{"compound": "ordered Sc₀.₂₅In₀.₂₅Al₀.₂₅Ga₀.₂₅N", "space_group": "Cm, No. 8", "method": "HSE06", "remark": "doubtful: the cell and its end members may not have kept one structure", "energy of mixing from ScInAl2N4 and ScInGa2N4 in the Cm structure [meV/atom]": 1.439}